wurtzite GaAs (P6_3mc), Sn_Ga, 1 of 24 replaced by LDA -> lattice parameter along the a axis 3.976 Å, c lattice constant 6.520 Å, ⟨dNN⟩ (dopant site, 4-fold coordination) 2.607 Å, relative change in volume per atom 1.674 %
rock-salt ScN (Fm-3m), (1 1 0) surface plane, 6.3 Å thick layer by PBEsol -> valence band maximum below the vacuum level 3.48 eV
GaIn3Se4 (Pm), freestanding sheet, number of layers: 2 by PBE+D3(BJ) -> reciprocal of the direction-averaged inverse hole effective mass 2.072 m_e
Na4BrF3 (Pm-3m) by PBE -> atomic volume 17.7 A^3/atom